Computed values

Crystal & Symmetry & Case & Functional & Remark & Result \\
\hline
monoclinic In2Ga3P2Sb3 & #8 & (010)-oriented surface, 4.2 Å thick film & DFT-PBEsol & - & electron affinity 3.72 eV \\
monoclinic Na2HOBr & #11 & (010)-oriented surface, 7.4 Å thick film & DFT-PBEsol & - & surface energy 0.32 J/m2 \\
orthorhombic PuAl4 & #74 & (100)-oriented surface, 4.4 Å thick film & DFT-PBEsol & not the ground state & magnetic moment 1.22 μB/atom \\
Y6LaSbO12 & R-3 & - & TM & - & electron effective mass 1.24 m_e \\
monoclinic CaRhGe2 & #12 & - & rev-vdW-DF2 & - & density of states within about 0.4 eV of the Fermi level 0.505 states/eV per atom \\
Ir5Rh3 & Cmmm & - & v2-sregTM & - & density of states within about 0.4 eV of the Fermi level 1.098 states/eV per atom \\
tetragonal MgAg2Cu & #119 & - & r2SCAN+rVV10 & - & calculated band gap 0.00 eV \\
monoclinic SrLa2Ag2Al7 & #12 & neutral H_i center, 36 atoms per supercell & vdW-DF-cx & - & density of states within about 0.4 eV of the Fermi level 0.419 states/eV per atom \\